Computed values

* aluminum gallium phosphide (AlGa3P4) (space group P-43m, cubic), neutral aluminum antisite on the phosphorus site, 32-atom cell, from the pure elements: PET-OMat-S+D3(BJ) (machine-learned potential) formation energy 3.4 eV
* D022 Al3Ta (space group I4/mmm, tetragonal), neutral aluminum vacancy (site 1 of 2), 36-atom cell, Ta-rich: PET-OMat-S (machine-learned potential) formation energy 1.5 eV
* potassium iridium oxide (K4IrO4) (space group I4/m, tetragonal), neutral interstitial iridium, 36-atom cell, from the pure elements: LDA (remark: doubtful: it includes the strain energy of another functional's geometry) formation energy 2.4 eV
* niobium tungsten titanium oxide (NbWTi2O8) (space group Pm, monoclinic), neutral titanium vacancy (site 1 of 2), 24-atom cell, from the pure elements: LDA formation energy 6.0 eV
* Cu-Sn compound Cu3Sn (space group P63/mmc, hexagonal), neutral copper vacancy, 24-atom cell, Sn-rich: MACE-MPA-0 (machine-learned potential) formation energy 0.3 eV
* FePd (space group P63/mmc), neutral Pd vacancy, 36-atom cell, Fe-rich: r2SCAN (remark: doubtful: it includes the strain energy of another functional's geometry) formation energy 1.3 eV
* ThCr2Si2-type Zn2BaAs2, neutral zinc vacancy, 25-atom cell, from the pure elements: r2SCAN (remark: doubtful: it includes the strain energy of another functional's geometry) formation energy 1.4 eV
* Ti4TeS3 (space group P-6m2, hexagonal), neutral carbon in an interstitial position, 32-atom cell, from the pure elements: PBE formation energy 2.5 eV